Computed values

We ran r2SCAN+rVV10 with HSE06 band edges on interstitial Cu in h-BN (space group P63/mmc) (remark: a lower state may be missing) and found that its highest stable defect charge state is 1 e and its q_min (lowest stable charge state) is -1 e.

When the O interstitial near the SiO2/4H-SiC(1-100) interface (z = 0.1 Å into a-SiO2 (z = 0 at interface 2), nearest bonded atoms 3 Si at q = +2 and 2 Si at q = -2) is calculated with HSE06 (remark: one site in one model), the total spin moment in charge state 0 is 0.00 μ_B, the length of the shortest bond formed by the O atom, with C, charge state 0 is 1.365 Å and the q_IAO(O), charge state 0 is -0.64 e.

When the reaction O-SbCl2* + H2O + H2O → O-SbCl(OH)* + HCl + H2O (co-reactant's ligand exchange; following O-H* + SbCl3 → O-SbCl2* + HCl; the grafted Sb is bonded to one O of the surface) on OH-terminated α-cristobalite SiO2(101), 4.9 single SiOH/nm² (in-plane supercell area 1.63 nm²) is calculated with transition-state theory on ωB97M-V//r2SCAN+rVV10 with a CCSD(T) cluster correction (remark: r2SCAN+rVV10 missed its lab check on barriers; the products lie above the transition state; the saddle may be that of another motion), the log10 of the rate constant in s⁻¹ from the adsorbed state at 100 °C is 1.4, the log10 of the rate constant in s⁻¹ from the adsorbed state at 200 °C is 3.5, the log10 of the rate constant in s⁻¹ from the adsorbed state at 300 °C is 4.9 and the log10 of the rate constant in s⁻¹ from the adsorbed state at 400 °C is 5.9.

We ran r2SCAN+rVV10 on a shorted capacitor of wurtzite Ga0.67Sc0.33N (0001) between Pd(111) electrodes (8 cation planes thick, ordered alloy with zigzag chains of the rarer cation, fcc Pd strained to fit the film, abrupt single-domain model, planes counted from the interface that the polarization points away from) (remark: not checked against measurements) and found that its average Bader charge of the cations in cation plane 1 is 1.69 e, its average Bader charge of the cations in cation plane 2 is 1.70 e, its average Bader charge of the cations in cation plane 3 is 1.70 e, its average Bader charge of the cations in cation plane 4 is 1.70 e, its average Bader charge of the cations in cation plane 5 is 1.70 e and its average Bader charge of the cations in cation plane 6 is 1.70 e.